Computed values

We ran r2SCAN meta-GGA on RbCeNbO5 in C2/c and found that its nearest neighbours (Nb–O) is 1.85 Å, its nearest neighbours (Ce–O) is 2.11 Å and its nearest neighbours (Rb–O) is 2.81 Å.
We ran r2SCAN meta-GGA on Sr2PtZnN in P21/m, #11 and found that its states at the Fermi level per eV per atom of its element (Sr 4d) is 0.31, its states at the Fermi level per eV per atom of its element (Pt 5d) is 0.12, its states at the Fermi level per eV per atom of its element (Zn 3d) is 0.024 and its states at the Fermi level per eV per atom of its element (N 2p) is 0.30.
We ran r2SCAN meta-GGA on Ca2Ni2GaC in Immm, #71 and found that its shear modulus is 38.7 GPa, its Young's modulus is 100 GPa, its Poisson ratio is 0.30, its density is 4.34 g/cm³, its hydrostatic bulk modulus is 77.2 GPa and its universal anisotropy index is 2.0.
When InSb3Se6 in P21/m, #11 is calculated with r2SCAN+rVV10, the volume is 27.6 Å³/atom.
As measured, Bi2O3 (monoclinic, P21/c) has a refractive index of 2.45 (at 589 nm, only one index listed). When Bi2O3 (bismuth(III) oxide) in P-3m1, #164 is calculated with r2SCAN shifted to the HSE06 gap with spin–orbit coupling, the refractive index at long wavelengths is 2.83, the electronic permittivity is 8.01, the refractive index at 589 nm is 3.28, the birefringence at long wavelengths is 0.060, the birefringence at 589 nm is 0.059 and the onset of direct absorption at 1 per μm is 2.13 eV.
When KZrSnF7 in Pmna, #53 is calculated with r2SCAN meta-GGA, the quadrupole coupling size (Zr) is 17.0 MHz, the highest NQR line (Zr) is 4.83 MHz, the field gradient Vzz (Sn) is -20.1 ×10²¹ V/m² and the field gradient's asymmetry (Sn) is 0.18.
We ran r2SCAN meta-GGA on KRhHfS3 in P21/m, #11 and found that its field gradient Vzz (K) is -1.59 ×10²¹ V/m², its field gradient's asymmetry (K) is 0.28, its quadrupole coupling size (K) is 2.31 MHz, its highest NQR line (K) is 1.17 MHz, its field gradient Vzz (Rh) is -4.26 ×10²¹ V/m² and its field gradient's asymmetry (Rh) is 0.06.
When Ir2TaAl in P4/mmm, #123 is calculated with r2SCAN meta-GGA (remark: metallic, and in good metals electrons carry most of the heat), the bulk over shear modulus is 1.88, the longitudinal sound speed is 5.28 km/s, the transverse sound speed is 2.95 km/s, the mean sound speed is 3.28 km/s, the Debye temperature is 399 K and the minimum lattice thermal conductivity is 1.0 W/(m K).